Calculated properties

We ran harmonic transition-state theory on optB88-vdW//rev-vdW-DF2 on the reaction CH* → C* + H* on Ni(111) (remark: the same calculation in rev-vdW-DF2 missed its lab check on barriers) and found that its log10(k$_1$/s⁻¹), forward step, T = 200 °C is 0.1, its log10(k$_1$/s⁻¹), forward step, T = 300 °C is 2.5, its log10(k$_1$/s⁻¹), forward step, T = 400 °C is 4.1 and its 300 °C reverse rate constant per site at unit coverages, log10(k/s⁻¹) is 6.1.
When the reaction Rh(C2H4)2(acac)* → Rh(CH3C(O)CHC(CH2)O)(C2H4)2* + H* on Rh(111) precovered with 23.5 B per nm² (1.57 nm² cell, acac: acetylacetonate) is calculated with harmonic transition-state theory on rev-vdW-DF2 (remark: this method missed its lab check on clean surfaces' barriers; an adsorbed state may be short-lived; the layer has a lower arrangement that the search missed; the search may have missed a lower arrangement of the layer), the log10(k$_1$/s⁻¹), forward step, T = 200 °C is 0.6, the log10(k$_1$/s⁻¹), forward step, T = 300 °C is 2.7 and the log10(k$_1$/s⁻¹), forward step, T = 400 °C is 4.1.